DFT results

crystal; symmetry; method; result
MgAgZn2; Pmmn, No. 59; DFT (r2SCAN); "unscreened plasma energy of the conduction electrons 7.53 eV; minimum unscreened plasma energy over polarizations 6.69 eV; energy of the lowest plasmon mode 10.87 eV; −ε_1/ε_2 at 633 nm 0.36; fraction of incident sunlight absorbed by an opaque specimen 24 %; daylight transmittance of a 10 nm film 12 %"
Nb4Ir5In; P4/mmm, No. 123; DFT (r2SCAN); "unscreened plasma energy of the conduction electrons 6.37 eV; minimum unscreened plasma energy over polarizations 5.61 eV; energy of the lowest plasmon mode 13.08 eV; fraction of incident sunlight absorbed by an opaque specimen 38 %; daylight transmittance of a 10 nm film 13 %; hyperbolic spectral bandwidth Δ(ħω) 0.00 eV"
Ba3In4Ge2; C2/m; DFT (r2SCAN); "unscreened plasma energy of the conduction electrons 2.24 eV; minimum unscreened plasma energy over polarizations 1.99 eV; energy of the lowest plasmon mode 10.40 eV; fraction of incident sunlight absorbed by an opaque specimen 55 %; daylight transmittance of a 10 nm film 29 %; hyperbolic spectral bandwidth Δ(ħω) 0.00 eV"
MnNi4Ga3; R-3m; DFT (r2SCAN); "unscreened plasma energy of the conduction electrons 5.36 eV; minimum unscreened plasma energy over polarizations 4.17 eV; energy of the lowest plasmon mode 15.21 eV; −ε_1/ε_2 at 633 nm 0.07; fraction of incident sunlight absorbed by an opaque specimen 40 %; daylight transmittance of a 10 nm film 35 %"
LiYCu2P2; P-3m1, No. 164; DFT (r2SCAN); "unscreened plasma energy of the conduction electrons 1.83 eV; minimum unscreened plasma energy over polarizations 1.78 eV; energy of the lowest plasmon mode 16.88 eV; fraction of incident sunlight absorbed by an opaque specimen 56 %; daylight transmittance of a 10 nm film 31 %; hyperbolic spectral bandwidth Δ(ħω) 0.00 eV"
SrCa2In2Ge; Cmcm, No. 63; DFT (r2SCAN); "unscreened plasma energy of the conduction electrons 2.75 eV; minimum unscreened plasma energy over polarizations 1.34 eV; energy of the lowest plasmon mode 11.41 eV; fraction of incident sunlight absorbed by an opaque specimen 51 %; daylight transmittance of a 10 nm film 27 %; hyperbolic spectral bandwidth Δ(ħω) 0.57 eV"
Ca2Pd5Zn2Bi; P4/mbm, No. 127; DFT (r2SCAN); "unscreened plasma energy of the conduction electrons 3.22 eV; minimum unscreened plasma energy over polarizations 2.64 eV; energy of the lowest plasmon mode 9.28 eV; −ε_1/ε_2 at 633 nm 0.31; fraction of incident sunlight absorbed by an opaque specimen 40 %; daylight transmittance of a 10 nm film 27 %"
BaSrPd2In4; Amm2; DFT (r2SCAN); "unscreened plasma energy of the conduction electrons 3.90 eV; minimum unscreened plasma energy over polarizations 3.73 eV; energy of the lowest plasmon mode 10.84 eV; −ε_1/ε_2 at 633 nm 0.10; fraction of incident sunlight absorbed by an opaque specimen 41 %; daylight transmittance of a 10 nm film 29 %"
Ca3Pd4P4; Immm, No. 71; DFT (r2SCAN); "unscreened plasma energy of the conduction electrons 3.75 eV; minimum unscreened plasma energy over polarizations 3.36 eV; energy of the lowest plasmon mode 15.98 eV; fraction of incident sunlight absorbed by an opaque specimen 52 %; daylight transmittance of a 10 nm film 49 %; hyperbolic spectral bandwidth Δ(ħω) 0.00 eV"
La2CuAl3; P6_3/mmc, No. 194; DFT (r2SCAN); "unscreened plasma energy of the conduction electrons 3.34 eV; minimum unscreened plasma energy over polarizations 2.91 eV; energy of the lowest plasmon mode 12.74 eV; −ε_1/ε_2 at 633 nm 0.09; fraction of incident sunlight absorbed by an opaque specimen 37 %; daylight transmittance of a 10 nm film 15 %"
La4GaSiN; Cmcm; DFT (r2SCAN); "unscreened plasma energy of the conduction electrons 1.78 eV; minimum unscreened plasma energy over polarizations 1.71 eV; energy of the lowest plasmon mode 11.65 eV; fraction of incident sunlight absorbed by an opaque specimen 51 %; daylight transmittance of a 10 nm film 32 %; hyperbolic spectral bandwidth Δ(ħω) 0.00 eV"
Sc2RuAg; P4/mmm, No. 123; DFT (r2SCAN); "unscreened plasma energy of the conduction electrons 5.05 eV; minimum unscreened plasma energy over polarizations 4.19 eV; energy of the lowest plasmon mode 11.61 eV; −ε_1/ε_2 at 633 nm 0.09; fraction of incident sunlight absorbed by an opaque specimen 43 %; daylight transmittance of a 10 nm film 35 %"
Zn5GaAl6; P2/m, No. 10; DFT (r2SCAN); "unscreened plasma energy of the conduction electrons 11.07 eV; minimum unscreened plasma energy over polarizations 10.89 eV; energy of the lowest plasmon mode 14.73 eV; −ε_1/ε_2 at 633 nm 0.67; fraction of incident sunlight absorbed by an opaque specimen 12 %; daylight transmittance of a 10 nm film 8 %"
LaScAgGa; F-43m, No. 216; DFT (r2SCAN); "unscreened plasma energy of the conduction electrons 2.55 eV; energy of the lowest plasmon mode 12.23 eV; −ε_1/ε_2 at 633 nm 0.11; fraction of incident sunlight absorbed by an opaque specimen 46 %; daylight transmittance of a 10 nm film 33 %; mean imaginary dielectric constant ε₂ due to interband transitions at wavelengths of 800 to 2500 nm 37"
Mn3Fe; Cmmm, No. 65; DFT (r2SCAN); "unscreened plasma energy of the conduction electrons 3.24 eV; minimum unscreened plasma energy over polarizations 2.73 eV; energy of the lowest plasmon mode 11.09 eV; fraction of incident sunlight absorbed by an opaque specimen 40 %; daylight transmittance of a 10 nm film 16 %; hyperbolic spectral bandwidth Δ(ħω) 0.00 eV"
La4AsS3; Pm-3m, No. 221; r2SCAN+rVV10; "unscreened plasma energy of the conduction electrons 4.75 eV; energy of the lowest plasmon mode 1.88 eV; width of the transparency window above the plasmon 0.00 eV; fraction of incident sunlight absorbed by an opaque specimen 49 %; daylight transmittance of a 10 nm film 74 %; mean imaginary dielectric constant ε₂ due to interband transitions at wavelengths of 800 to 2500 nm 2.4"
RhIrPt6; P4/mmm, No. 123; DFT (r2SCAN); "unscreened plasma energy of the conduction electrons 7.22 eV; minimum unscreened plasma energy over polarizations 6.76 eV; −ε_1/ε_2 at 633 nm 1.1; fraction of incident sunlight absorbed by an opaque specimen 18 %; daylight transmittance of a 10 nm film 15 %; hyperbolic spectral bandwidth Δ(ħω) 0.00 eV"
Sc2Rh5B2As; P4/mbm, No. 127; DFT (r2SCAN); "unscreened plasma energy of the conduction electrons 3.68 eV; minimum unscreened plasma energy over polarizations 1.96 eV; energy of the lowest plasmon mode 16.04 eV; fraction of incident sunlight absorbed by an opaque specimen 46 %; daylight transmittance of a 10 nm film 22 %; hyperbolic spectral bandwidth Δ(ħω) 0.00 eV"
SrPdCuGa2; I-4m2, No. 119; DFT (r2SCAN); "unscreened plasma energy of the conduction electrons 5.53 eV; minimum unscreened plasma energy over polarizations 5.25 eV; energy of the lowest plasmon mode 12.39 eV; −ε_1/ε_2 at 633 nm 0.77; fraction of incident sunlight absorbed by an opaque specimen 30 %; daylight transmittance of a 10 nm film 37 %"
CaPd4In2Ga; R-3m, No. 166; DFT (r2SCAN); "unscreened plasma energy of the conduction electrons 5.93 eV; minimum unscreened plasma energy over polarizations 4.80 eV; energy of the lowest plasmon mode 12.10 eV; −ε_1/ε_2 at 633 nm 0.92; fraction of incident sunlight absorbed by an opaque specimen 31 %; daylight transmittance of a 10 nm film 47 %"
CoIn2; P4/mmm; DFT (r2SCAN); "unscreened plasma energy of the conduction electrons 3.89 eV; minimum unscreened plasma energy over polarizations 3.68 eV; energy of the lowest plasmon mode 12.38 eV; fraction of incident sunlight absorbed by an opaque specimen 48 %; daylight transmittance of a 10 nm film 24 %; hyperbolic spectral bandwidth Δ(ħω) 0.00 eV"
Ru2ZrIn; Fm-3m, No. 225; DFT (r2SCAN); "unscreened plasma energy of the conduction electrons 4.27 eV; energy of the lowest plasmon mode 13.83 eV; fraction of incident sunlight absorbed by an opaque specimen 48 %; daylight transmittance of a 10 nm film 28 %; mean imaginary dielectric constant ε₂ due to interband transitions at wavelengths of 800 to 2500 nm 17"
HfMnGe; I4/mmm, No. 139; DFT (r2SCAN); "unscreened plasma energy of the conduction electrons 3.39 eV; minimum unscreened plasma energy over polarizations 2.49 eV; energy of the lowest plasmon mode 17.81 eV; fraction of incident sunlight absorbed by an opaque specimen 50 %; daylight transmittance of a 10 nm film 31 %; hyperbolic spectral bandwidth Δ(ħω) 0.00 eV"
Ca3MgAu3; Cmcm, No. 63; DFT (r2SCAN); "unscreened plasma energy of the conduction electrons 3.99 eV; minimum unscreened plasma energy over polarizations 2.99 eV; energy of the lowest plasmon mode 4.15 eV; width of the transparency window above the plasmon 0.00 eV; −ε_1/ε_2 at 633 nm 1.1; fraction of incident sunlight absorbed by an opaque specimen 27 %"
Cu2Au5In; I4/mmm, No. 139; DFT (r2SCAN); "unscreened plasma energy of the conduction electrons 7.24 eV; −ε_1/ε_2 at 633 nm 1.8; fraction of incident sunlight absorbed by an opaque specimen 23 %; daylight transmittance of a 10 nm film 41 %; hyperbolic spectral bandwidth Δ(ħω) 0.00 eV; mean imaginary dielectric constant ε₂ due to interband transitions at wavelengths of 800 to 2500 nm 32"
OsAl; Pm-3m, No. 221; DFT (r2SCAN); "unscreened plasma energy of the conduction electrons 8.60 eV; energy of the lowest plasmon mode 2.46 eV; width of the transparency window above the plasmon 0.00 eV; −ε_1/ε_2 at 633 nm 4.2; fraction of incident sunlight absorbed by an opaque specimen 24 %; daylight transmittance of a 10 nm film 75 %"
Mg2Pt3Si2; R3m, No. 160; DFT (r2SCAN); "unscreened plasma energy of the conduction electrons 5.00 eV; minimum unscreened plasma energy over polarizations 4.50 eV; energy of the lowest plasmon mode 18.47 eV; −ε_1/ε_2 at 633 nm 0.43; fraction of incident sunlight absorbed by an opaque specimen 40 %; daylight transmittance of a 10 nm film 36 %"
Ti2VFe3; P4/mmm, No. 123; DFT (r2SCAN); "unscreened plasma energy of the conduction electrons 5.11 eV; minimum unscreened plasma energy over polarizations 5.06 eV; energy of the lowest plasmon mode 15.59 eV; fraction of incident sunlight absorbed by an opaque specimen 43 %; daylight transmittance of a 10 nm film 25 %; hyperbolic spectral bandwidth Δ(ħω) 0.00 eV"
Sc2HfCu3; Cmmm, No. 65; DFT (r2SCAN); "unscreened plasma energy of the conduction electrons 4.48 eV; minimum unscreened plasma energy over polarizations 4.25 eV; energy of the lowest plasmon mode 13.34 eV; −ε_1/ε_2 at 633 nm 0.22; fraction of incident sunlight absorbed by an opaque specimen 44 %; daylight transmittance of a 10 nm film 45 %"
ZrFe2SiP; I4mm, No. 107; DFT (r2SCAN); "unscreened plasma energy of the conduction electrons 3.06 eV; minimum unscreened plasma energy over polarizations 2.75 eV; energy of the lowest plasmon mode 21.12 eV; fraction of incident sunlight absorbed by an opaque specimen 49 %; daylight transmittance of a 10 nm film 35 %; hyperbolic spectral bandwidth Δ(ħω) 0.00 eV"
KRh2SbAs; I4mm; DFT (r2SCAN); "unscreened plasma energy of the conduction electrons 3.20 eV; minimum unscreened plasma energy over polarizations 1.39 eV; energy of the lowest plasmon mode 12.20 eV; fraction of incident sunlight absorbed by an opaque specimen 58 %; daylight transmittance of a 10 nm film 27 %; hyperbolic spectral bandwidth Δ(ħω) 0.00 eV"
Y5Ga2Si2; Cmce, No. 64; DFT (r2SCAN); "unscreened plasma energy of the conduction electrons 2.19 eV; minimum unscreened plasma energy over polarizations 1.91 eV; energy of the lowest plasmon mode 14.00 eV; fraction of incident sunlight absorbed by an opaque specimen 49 %; daylight transmittance of a 10 nm film 32 %; hyperbolic spectral bandwidth Δ(ħω) 0.00 eV"